VOF in Pnma
functional: r²SCAN+U
V/N: 9.9 Å³/atom

C12H9Cl2N3O4 in P-1
functional: r²SCAN+rVV10
V/N: 10.4 Å³/atom

CuIrO4 in I4_1md
functional: DFT-r2SCAN
V/N: 10.2 Å³/atom

Ti2VCo in Fm-3m
functional: DFT-r2SCAN
V/N: 14.3 Å³/atom